{"formula": "ScZrRhIr", "sg": "F-43m, cubic", "xc": "r2SCAN", "permittivity at 633 nm (ε1)": -2.2, "permittivity at 633 nm (ε2)": 11}
{"formula": "BaMg4Pd", "sg": "Pmma", "xc": "r2SCAN", "permittivity at 633 nm (ε1)": -9.0, "permittivity at 633 nm (ε2)": 12}
{"formula": "Y3NbPd12", "sg": "P4/mmm, tetragonal", "xc": "r2SCAN", "permittivity at 633 nm (ε1)": 7.1, "permittivity at 633 nm (ε2)": 27}
{"formula": "CaRuIrGa2", "sg": "P4/nmm", "xc": "r2SCAN", "permittivity at 633 nm (ε1)": -9.3, "permittivity at 633 nm (ε2)": 21}
{"formula": "Ti4CrMn5", "sg": "P4/mmm, tetragonal", "xc": "r2SCAN", "permittivity at 633 nm (ε1)": 2.0, "permittivity at 633 nm (ε2)": 15}
{"formula": "MgNiSn3", "sg": "C2/m", "xc": "r2SCAN", "permittivity at 633 nm (ε1)": -13, "permittivity at 633 nm (ε2)": 23}
{"formula": "SrMg4Pd", "sg": "Pmma, orthorhombic", "xc": "r2SCAN", "permittivity at 633 nm (ε1)": -10, "permittivity at 633 nm (ε2)": 12}
{"formula": "ErGa3", "sg": "Pm-3m, cubic", "xc": "r2SCAN", "permittivity at 633 nm (ε1)": -13, "permittivity at 633 nm (ε2)": 35}
{"formula": "V3Zn3N", "sg": "Fd-3m, cubic", "xc": "r2SCAN", "permittivity at 633 nm (ε1)": 1.6, "permittivity at 633 nm (ε2)": 18}
{"formula": "SrPd3Tl2", "sg": "P6/mmm", "xc": "r2SCAN", "permittivity at 633 nm (ε1)": -6.2, "permittivity at 633 nm (ε2)": 15}
{"formula": "SrMg4In4", "sg": "P42/nmc, tetragonal", "xc": "r2SCAN", "permittivity at 633 nm (ε1)": -16, "permittivity at 633 nm (ε2)": 27}
{"formula": "ScMgIr2Ga2", "sg": "P-3m1", "xc": "r2SCAN", "permittivity at 633 nm (ε1)": -4.1, "permittivity at 633 nm (ε2)": 24}